| Formula | Case | Functional | Remark | Onset of the O K-edge absorption (where the cross-section reaches 0.25 Mb) [eV] | Centroid of the O K-edge absorption (over 528 to 548 eV) [eV] | Peak energy of the O K-edge absorption (the only peak) [eV] |
|---|---|---|---|---|---|---|
| amorphous InGaZnO4 generated with a cooling rate of 270 K/ps | O atom (neighbours Ga at 1.87 Å (which has 4 O), Ga at 1.88 Å (4 O), In at 2.13 Å (4 O)), defect-free, quenched sample 1, 1 eV broadening, energy scale calibrated to ZnO's measured peak | r2SCAN with a full core hole | such values missed their lab check; a learned potential made the glass | 532.59 | 538.27 | 536.4 |